DFT results

Q: What does transition-state theory on RPBE//r2SCAN+rVV10 give for the etch step (*Ge)2GeF2 + HF(g) → (*Ge)GeF3 + *GeH (HF breaking the Ge-Ge back bond; once the site has reacted with 1 HF) on Ge(111) with a single hydrogen atom chemisorbed on each first-layer germanium atom (1.25 nm² slab model) (remark: r2SCAN+rVV10 missed its lab check on barriers)?
A: The decadic logarithm of the barrier-crossing frequency per vacant site in s⁻¹ from the gas at 1 Torr and 25 °C is -22.5, the decadic logarithm of the barrier-crossing frequency per vacant site in s⁻¹ from the gas at 1 Torr and 250 °C is -11.6, the decadic logarithm of the barrier-crossing frequency per vacant site in s⁻¹ from the gas at 1 Torr and 600 °C is -5.8 and the log10(k/s⁻¹) for barrier crossing from the adsorbed state at 25 °C is -15.0.

Task: estimate the transition-state theory on HSE06-D3(BJ)//r2SCAN+rVV10 result for the etch step CH3F(g) → CH3 (on 1 O) + F (on 2 Hf) (CH3F breaking its C-F bond) on bare monoclinic HfO2(001) (1.06 nm² cell) (remark: not checked against measurements; the surface is metastable, as it has a lower form).
Answer: common logarithm of the reaction frequency per free site in s⁻¹ at 250 °C, gas supplied at 1 Torr -4.6, common logarithm of the reaction frequency per free site in s⁻¹ at 600 °C, gas supplied at 1 Torr -1.9, log10(k/s⁻¹) from the adsorbed state at 25 °C -10.6, log10(k/s⁻¹) from the adsorbed state at 250 °C -0.7 and log10(k/s⁻¹) from the adsorbed state at 600 °C 4.6

Q: What does transition-state theory on RPBE//r2SCAN+rVV10 give for the etch step Cl2(g) → Cl (on the site's neighbour Ge and the site's own Ge) + Cl (on the site's own Ge), with the surface's Ge-Ge parted (the first reaction of Cl2 near the Ge-Si back bond of (*Ge)(*Si)GeCl2; once the site has reacted with 1 Cl2) on Si0.5Ge0.5(100)-(2×1), with one Cl on each dimer atom (at a site with one Ge that starts bonded to Cl at 2.18, Cl at 2.27, Si at 2.44 and Ge at 2.52 Å, 1.22 nm² cell) (remark: r2SCAN+rVV10 missed its lab check on barriers; another bond may react more easily; includes the strain of a crowded layer; one random arrangement of the alloy)?
A: The decadic logarithm of the barrier-crossing frequency per vacant site in s⁻¹ from the gas at 1 Torr and 25 °C is -20.5, the decadic logarithm of the barrier-crossing frequency per vacant site in s⁻¹ from the gas at 1 Torr and 250 °C is -10.7 and the decadic logarithm of the barrier-crossing frequency per vacant site in s⁻¹ from the gas at 1 Torr and 600 °C is -5.3.

Task: estimate the transition-state theory on HSE06-D3(BJ)//r2SCAN+rVV10 result for the reaction Ge2H6(g) → Ge2H5* + H* (dissociative adsorption) at two neighbouring rebonded atoms at a step's foot (bare Si and bare Si) on Si(001)-(2×1):H surface with SB steps of the rebonded type, bare only at the reaction site (lateral cell area of 4.73 nm²) (remark: r2SCAN+rVV10 missed its lab check on barriers; the saddle may be that of another motion).
Answer: log10 of the number of barrier crossings per second per free site from the gas at 1 Torr, 600 °C 4.3, log10 of the number of barrier crossings per second per free site from the gas at 1 Torr, 800 °C 3.9, log10 of the number of barrier crossings per second per free site from the gas at 1 Torr, 1000 °C 3.6, log10(k/s⁻¹) from the adsorbed state at 400 °C 11.6, log10(k/s⁻¹) from the adsorbed state at 600 °C 11.7 and log10(k/s⁻¹) from the adsorbed state at 800 °C 11.8

Q: What does transition-state theory on r2SCAN+rVV10 give for the etch step (*O)3SiCl + Cl2(g) → (*O)2SiCl2 + *OCl (Cl2 breaking the Si-O back bond) on α-cristobalite SiO$_{2}$(101) at a single-silanol coverage of 4.9 groups/nm² (1.63 nm² slab model) (remark: this method missed its lab check on barriers; a lower path may exist)?
A: The decadic logarithm of the barrier-crossing frequency per vacant site in s⁻¹ from the gas at 1 Torr and 25 °C is -41.8, the decadic logarithm of the barrier-crossing frequency per vacant site in s⁻¹ from the gas at 1 Torr and 250 °C is -23.1, the decadic logarithm of the barrier-crossing frequency per vacant site in s⁻¹ from the gas at 1 Torr and 600 °C is -13.1, the log10(k/s⁻¹) for barrier crossing from the adsorbed state at 25 °C is -37.9, the log10(k/s⁻¹) for barrier crossing from the adsorbed state at 250 °C is -16.8 and the log10(k/s⁻¹) for barrier crossing from the adsorbed state at 600 °C is -5.5.

Task: estimate the transition-state theory on rev-vdW-DF2//r2SCAN+rVV10 result for the reaction AsH3(g) → AsH2* + H* (dissociative adsorption; AsH2 goes to the Si atom and H to the Ge atom) at the two atoms of one dimer (bare Si and bare Ge) on clean Si$_{0.75}$Ge$_{0.25}$(001)-(2×1) surface of a layer commensurate with the silicon lattice (−1.0% in-plane strain) (lateral cell area of 2.36 nm²) (remark: r2SCAN+rVV10 missed its lab check on barriers; one random arrangement of the alloy).
Answer: log10 of the number of barrier crossings per second per free site from the gas at 1 Torr, 400 °C 2.8, log10 of the number of barrier crossings per second per free site from the gas at 1 Torr, 600 °C 2.8, log10 of the number of barrier crossings per second per free site from the gas at 1 Torr, 800 °C 2.8, log10 of the number of barrier crossings per second per free site from the gas at 1 Torr, 1000 °C 2.8, log10(k/s⁻¹) from the adsorbed state at 400 °C 7.8 and log10(k/s⁻¹) from the adsorbed state at 600 °C 8.9

Q: What does transition-state theory on ωB97M-V//r2SCAN+rVV10 give for the reaction H2O(g) → OH* + H* (dissociative adsorption) at the two atoms of one dimer (bare As and bare As) on clean GaAs(001)-β2(2×4) (top-dimer site, 2.55 nm² simulation cell) (remark: r2SCAN+rVV10 missed its lab check on barriers)?
A: The log10 of the number of barrier crossings per second per free site from the gas at 1 Torr, 400 °C is -15.1, the log10 of the number of barrier crossings per second per free site from the gas at 1 Torr, 550 °C is -11.7, the log10 of the number of barrier crossings per second per free site from the gas at 1 Torr, 700 °C is -9.3, the log10(k/s⁻¹) from the adsorbed state at 400 °C is -10.7, the log10(k/s⁻¹) from the adsorbed state at 550 °C is -6.3 and the log10(k/s⁻¹) from the adsorbed state at 700 °C is -3.2.

Task: estimate the transition-state theory on HSE06-D3(BJ)//r2SCAN+rVV10 result for the reaction N-H* + SiCl4 → N-SiCl3* + HCl (first ligand exchange) on β-Si3N4(0001) with 6.0 NH2 and 6.0 NH per nm² (1.50 nm² cell) (remark: r2SCAN+rVV10 missed its lab check on barriers; a lower path may exist).
Answer: log10 of the number of barrier crossings per second per free site from the gas at 1 Torr, 200 °C 4.2, log10 of the number of barrier crossings per second per free site from the gas at 1 Torr, 300 °C 3.6, log10 of the number of barrier crossings per second per free site from the gas at 1 Torr, 400 °C 3.1, log10(k/s⁻¹) from the adsorbed state at 100 °C 9.8, log10(k/s⁻¹) from the adsorbed state at 200 °C 10.4 and log10(k/s⁻¹) from the adsorbed state at 300 °C 10.8

Task: estimate the transition-state theory on r2SCAN+rVV10 result for the ligand transfer F* + BCl3 → Cl* + BFCl2, which hands Cl to a top Zr atom (originally bonded to 5 F and 3 O; already with 2 Cl in place of as many F) on fluorinated ($\bar{1}$11)-oriented slab of monoclinic ZrO$_{2}$ with 18.0 × 10¹⁴ fluorine atoms per cm² (A = 1.33 nm² per surface cell) (remark: this method missed its lab check on barriers; a surface atom is also pulled from its site; the starting surface has a lower form; the surface is metastable, as it has a lower form).
Answer: common logarithm of the reaction frequency per free site in s⁻¹ at 150 °C, gas supplied at 1 Torr -5.0, common logarithm of the reaction frequency per free site in s⁻¹ at 250 °C, gas supplied at 1 Torr -3.9, common logarithm of the reaction frequency per free site in s⁻¹ at 350 °C, gas supplied at 1 Torr -3.1, log10(k/s⁻¹) from the adsorbed state at 150 °C 0.6, log10(k/s⁻¹) from the adsorbed state at 250 °C 2.6 and log10(k/s⁻¹) from the adsorbed state at 350 °C 4.0

Q: What does transition-state theory on HSE06-D3(BJ)//r2SCAN+rVV10 give for the reaction C3H8(g) → CH(CH3)2* + H* (dissociative adsorption) at two neighbouring top atoms (bare C and bare C) on 4H-SiC(000$\bar{1}$), otherwise H-terminated (lateral cell area of 0.98 nm²) (remark: r2SCAN+rVV10 missed its lab check on barriers; a lower path may exist; a spin crossing wasn't calculated)?
A: The log10 of the number of barrier crossings per second per free site from the gas at 1 Torr, 1100 °C is 2.5, the log10 of the number of barrier crossings per second per free site from the gas at 1 Torr, 1350 °C is 2.6, the log10 of the number of barrier crossings per second per free site from the gas at 1 Torr, 1600 °C is 2.8 and the log10(k/s⁻¹) from the adsorbed state at 1100 °C is 11.0.

Q: What does transition-state theory on rev-vdW-DF2//r2SCAN+rVV10 give for the reaction PH3(g) → PH2* + H* (dissociative adsorption; PH2 goes to the Si atom and H to the As atom) at the two atoms of one dimer (bare Si and bare As) on clean Si(001)-2×1 (2.36 nm² cell) (remark: r2SCAN+rVV10 missed its lab check on barriers; a higher saddle may lie on the way)?
A: The log10 of the number of barrier crossings per second per free site from the gas at 1 Torr, 400 °C is 1.8, the log10 of the number of barrier crossings per second per free site from the gas at 1 Torr, 600 °C is 1.9, the log10 of the number of barrier crossings per second per free site from the gas at 1 Torr, 800 °C is 2.1 and the log10 of the number of barrier crossings per second per free site from the gas at 1 Torr, 1000 °C is 2.3.

Task: estimate the transition-state theory on r2SCAN+rVV10 result for the ligand transfer F* + SiHCl(CH3)2 → Cl* + SiHF(CH3)2, which hands Cl to a top Al atom (originally bonded to 2 O and 2 F) on amorphous Al$_{2}$O$_{3}$ with 7.2×10¹⁴ F atoms/cm² (A = 1.11 nm² per surface cell) (remark: this method missed its lab check on barriers; one patch of a glass that a learned potential made; the barrier may be largely the molecule's release from another site; the surface is metastable, as it has a lower form).
Answer: common logarithm of the reaction frequency per free site in s⁻¹ at 150 °C, gas supplied at 1 Torr -1.4, common logarithm of the reaction frequency per free site in s⁻¹ at 250 °C, gas supplied at 1 Torr -1.1, common logarithm of the reaction frequency per free site in s⁻¹ at 350 °C, gas supplied at 1 Torr -0.9, log10(k/s⁻¹) from the adsorbed state at 150 °C 1.5, log10(k/s⁻¹) from the adsorbed state at 250 °C 3.6 and log10(k/s⁻¹) from the adsorbed state at 350 °C 5.0

Task: estimate the transition-state theory on r2SCAN+rVV10 result for the etch step HCl(g) → Cl (on 1 Mo) + H (on 2 Mo) (HCl splitting its H-Cl bond, starting over Mo and S) on monolayer MoS2, with one top S in 16 missing (A = 1.40 nm² per surface cell) (remark: not checked against measurements).
Answer: common logarithm of the reaction frequency per free site in s⁻¹ at 25 °C, gas supplied at 1 Torr -3.7, common logarithm of the reaction frequency per free site in s⁻¹ at 250 °C, gas supplied at 1 Torr -0.9, common logarithm of the reaction frequency per free site in s⁻¹ at 600 °C, gas supplied at 1 Torr 0.8, log10(k/s⁻¹) from the adsorbed state at 25 °C 1.6 and log10(k/s⁻¹) from the adsorbed state at 250 °C 5.9

Q: What does transition-state theory on HSE06-D3(BJ)//r2SCAN+rVV10 give for the reaction NH3(g) + H* → NH2* + H2(g) (exchange with a surface group; the molecule's H atom bonds to the surface group's H atom, and the rest of the molecule stays on the surface) at a surface Ga atom on otherwise clean GaN(10$\bar{1}$0) surface (lateral cell area of 1.32 nm²) (remark: not checked against measurements)?
A: The log10 of the number of barrier crossings per second per free site from the gas at 1 Torr, 700 °C is 2.1, the log10 of the number of barrier crossings per second per free site from the gas at 1 Torr, 900 °C is 2.5, the log10 of the number of barrier crossings per second per free site from the gas at 1 Torr, 1100 °C is 2.7, the log10(k/s⁻¹) from the adsorbed state at 700 °C is 4.7, the log10(k/s⁻¹) from the adsorbed state at 900 °C is 6.4 and the log10(k/s⁻¹) from the adsorbed state at 1100 °C is 7.6.

Q: What does transition-state theory on rev-vdW-DF2//r2SCAN+rVV10 give for the reaction SiH2Cl2(g) → SiHCl2* + H* (dissociative adsorption; SiHCl2 goes to the P atom and H to the Si atom) at the two atoms of one dimer (bare Si and bare P) on clean Si(001)-2×1 (2.36 nm² cell) (remark: r2SCAN+rVV10 missed its lab check on barriers; a lower path may exist)?
A: The log10 of the number of barrier crossings per second per free site from the gas at 1 Torr, 400 °C is 0.1, the log10 of the number of barrier crossings per second per free site from the gas at 1 Torr, 600 °C is 0.4, the log10 of the number of barrier crossings per second per free site from the gas at 1 Torr, 800 °C is 0.7, the log10 of the number of barrier crossings per second per free site from the gas at 1 Torr, 1000 °C is 0.9, the log10(k/s⁻¹) from the adsorbed state at 400 °C is 7.5 and the log10(k/s⁻¹) from the adsorbed state at 600 °C is 8.4.

Q: What does transition-state theory on RPBE//r2SCAN+rVV10 give for the reaction O-H* + ZnCl2 → O-ZnCl* + HCl (first ligand exchange) on hydroxylated rutile SnO2(110), with 4.7 terminal OH and 4.7 bridging OH per nm² (1.29 nm² cell) (remark: r2SCAN+rVV10 missed its lab check on barriers; a higher saddle may lie on the way; sensitive to the slab's thickness; the products lie above the transition state)?
A: The log10 of the number of barrier crossings per second per free site from the gas at 1 Torr, 300 °C is -5.4, the log10 of the number of barrier crossings per second per free site from the gas at 1 Torr, 400 °C is -4.4, the log10(k/s⁻¹) from the adsorbed state at 100 °C is -2.6, the log10(k/s⁻¹) from the adsorbed state at 200 °C is 0.6, the log10(k/s⁻¹) from the adsorbed state at 300 °C is 2.7 and the log10(k/s⁻¹) from the adsorbed state at 400 °C is 4.1.

Q: What does transition-state theory on RPBE//r2SCAN+rVV10 give for the reaction N-AlMe2* + H → N-AlMe* + CH4 (ligand's removal by a hydrogen atom; following N-H* + AlMe3 → N-AlMe2* + CH4; the grafted Al is bonded to one N and one NH2 of the surface) on AlN(10$\bar{1}$0) surface with every top-layer Al capped by one NH$_{2}$ and every top-layer N capped by one H (lateral cell area of 0.93 nm²) (remark: not checked against measurements)?
A: The log10 of the number of barrier crossings per second per free site from the gas at 1 Torr, 100 °C is -3.7, the log10 of the number of barrier crossings per second per free site from the gas at 1 Torr, 200 °C is -1.7, the log10 of the number of barrier crossings per second per free site from the gas at 1 Torr, 300 °C is -0.5 and the log10 of the number of barrier crossings per second per free site from the gas at 1 Torr, 400 °C is 0.4.

Task: estimate the transition-state theory on r2SCAN+rVV10 result for the reaction GeH4(g) → GeH3* + H* (dissociative adsorption) at the two atoms of one dimer (bare Si and bare Si) on clean Si(001)-(2×1) with one Sn atom in the nearest equivalent top-layer site not bonded to the reaction site (lateral cell area of 2.36 nm²) (remark: this method missed its lab check on barriers).
Answer: log10 of the number of barrier crossings per second per free site from the gas at 1 Torr, 400 °C 3.0, log10 of the number of barrier crossings per second per free site from the gas at 1 Torr, 600 °C 3.0, log10 of the number of barrier crossings per second per free site from the gas at 1 Torr, 800 °C 3.0, log10 of the number of barrier crossings per second per free site from the gas at 1 Torr, 1000 °C 3.1, log10(k/s⁻¹) from the adsorbed state at 400 °C 9.7 and log10(k/s⁻¹) from the adsorbed state at 600 °C 10.3